First-principles data

formula  space group  case  method  remark  cell volume per atom [A^3/atom]
C3BrN  P2_1/m, monoclinic  -  r²SCAN+D3(BJ)  -  18
Sc2Au  I4/mmm, tetragonal  -  MS1  -  22
CaAgZnSi2  I-4m2, tetragonal  -  HSE  -  19
Nb2NiPt  P2/m, monoclinic  (001) plane strained biaxially by -0.75%  GGA-PBEsol  -  15
Zr2GaB  R-3m, rhombohedral  -  SevenNet-l3i5 (machine-learned potential)  -  18
NiPd2CuSn4  C2/m  +1.2% uniaxial strain along [001]  HSE  -  19
AgCrTe2  Cm, monoclinic  -  GGA-PBEsol  not the ground state  25
NiAu2Sn4  C2/m, monoclinic  -  r²SCAN  -  22
CsLuTe2  P6_3/mmc, hexagonal  -  r²SCAN  -  38
Sn4S3Se  Amm2, orthorhombic  -  r²SCAN+rVV10  -  25
In2C3P6  Cmmm, orthorhombic  -  SevenNet-0 (machine-learned potential)  doubtful: it relaxed to a cell whose proportions differ from the given one's by over 8%  25
ScMnNS  P4/mmm, tetragonal  -  mBEEF  -  14